LiNbO3-type ZnSnO3 (space group R3c) by HSE06 -> assured valence-band density of states effective mass at the HSE06 level 7.97 m0